Simulation summary

When Mo2S3Te [Imm2, no. 44] (P = 2 GPa) is calculated with PBE+D3(BJ) (remark: doubtful), the m_e* is 0.64 m_0.
We ran r²SCAN+D3(BJ)-ATM on Sc2TaNbO8 [I-4, no. 82] and found that its m_e* is 2.36 m_0.